First-principles data

EAM (force field) run on hexagonal Mg2Cu (space group P6_222, No. 180), -2% uniaxial strain along [1-100] (remark: doubtful: it relaxed to a cell whose proportions differ from the given one's by over 8%) finished: strain energy per atom = 1.026 meV per atom, stress along the uniaxial loading direction (positive for tension) = -0.851 GPa